Calculated properties

## triclinic CoNiIr₃In₂ [P1, no. 1]
DFT-r2SCAN results
formation energy: -0.08 eV atom⁻¹

## trigonal Zn₂In₂Se₅ [P3m1, no. 156]
r²SCAN+rVV10 results
formation energy: -0.70 eV atom⁻¹

## monoclinic YCoSi₂ [P2₁/m, no. 11]
DFT-r2SCAN results
formation energy: -0.75 eV atom⁻¹

## rhombohedral Li₂Al₂VO₅ [R3m, no. 160]
r²SCAN+U results
formation energy: -2.77 eV atom⁻¹

## orthorhombic La₃Ru₇ [Pnma, no. 62]
DFT-PBEsol results
formation energy: -0.01 eV atom⁻¹

## monoclinic Ga₂TiS₅ [P2/c, no. 13]
r²SCAN+rVV10 results
formation energy: -1.02 eV atom⁻¹

## hexagonal Eu₃Hf₃Sb₄ [P6̄m2, no. 187]
DFT-r2SCAN results
formation energy: -0.75 eV atom⁻¹

## SnGeP4 [Pbam]
DFT-r2SCAN results
formation energy: 0.05 eV atom⁻¹

## monoclinic aluminum selenide [Cc, no. 9], NM calculation
r²SCAN+rVV10 results
formation energy: -0.99 eV atom⁻¹
lab value: Al2Se3 (monoclinic, Cc): formation enthalpy -566.9 kJ/mol, or -1.175 eV/atom (298.15 K)

## trigonal Nb₈V₃N₁₂ [P3̄1m, no. 162]
DFT-r2SCAN results
formation energy: -1.28 eV atom⁻¹

## tetragonal MgHg₂As₂ [P4₂/nmc, no. 137]
r²SCAN+rVV10 results
formation energy: -0.12 eV atom⁻¹

## tetragonal ScNi₂Si₂ [I4/mmm, no. 139]
DFT-r2SCAN results
formation energy: -0.81 eV atom⁻¹

## trigonal In₂CrO₃ [P3̄, no. 147]
r²SCAN+U results
formation energy: -1.73 eV atom⁻¹

## Cs4MnFe3O8 [P42/m]
DFT-HSE06 results
formation energy: -1.65 eV atom⁻¹

## orthorhombic Sr₅P₂O₂ [Pmn2₁, no. 31]
DFT-r2SCAN results
formation energy: -1.87 eV atom⁻¹

## orthorhombic Ca₂AsN₃ [Cmc2₁, no. 36]
DFT-r2SCAN results
formation energy: -0.78 eV atom⁻¹

## hexagonal La₃Y₂Si₅ [P6₃/mmc, no. 194]
DFT-r2SCAN results
formation energy: -0.56 eV atom⁻¹

## cubic Zr₃Co₅Ni₁₆ [P4̄3m, no. 215]
DFT-r2SCAN results
formation energy: -0.14 eV atom⁻¹

## orthorhombic AuHfTiO₅ [Cmmm, no. 65]
r²SCAN+U results
formation energy: -2.68 eV atom⁻¹

## triclinic Tl₂NiGeO₅ [P1̄, no. 2]
r²SCAN+U results
formation energy: -1.27 eV atom⁻¹

## orthorhombic ZnWO₃ [Fddd, no. 70]
DFT-HSE06 results
formation energy: -1.69 eV atom⁻¹

## monoclinic NiFe₅B₁₆N₁₆S₆ [C2, no. 5]
DFT-r2SCAN results
formation energy: -1.13 eV atom⁻¹

## triclinic Li₂₇Mg₆Mn₅N₂₂ [P1, no. 1]
r²SCANh results
formation energy: -0.61 eV atom⁻¹

## monoclinic ScPd₃Ge [P2₁/m, no. 11]
DFT-r2SCAN results
formation energy: -0.72 eV atom⁻¹